[r2SCAN+U+rVV10] MoYSbO₆ (P4̄2₁m): compression modulus = 66 GPa
[r2SCAN+U+rVV10] CuV2F12 (P-1): compression modulus = 25 GPa
[DFT (r2SCAN)] Au₅MgBa₃ (P6̄2m): compression modulus = 44 GPa
[DFT (r2SCAN)] Ca3MnN3 (Cmcm): compression modulus = 95 GPa